First-principles data

PBE predicts that Ga4Al4Si3GeO20 [P1] has a volume of 11.8 Å³ per atom.

HSE06@PBE gives the MgCdSTe(11-20) surface [P3m1, No. 156] (6.5 Å film) an E_vac − E_CBM of 3.45 eV.

SevenNet-l3i5 (machine-learned potential) predicts that the half-Heusler NiMnSb(1 1 0) surface [F-43m, No. 216] (6.3 Å film) has a surface energy γ of 1.26 J/m2.

PBE gives a neutral Ge monovacancy (V_Ge) in Mg2SnGeO6 [R3, No. 146] (40-atom cell) a total magnetic moment per cell of 4 μB and a maximum site-projected spin moment of 0.528 μB.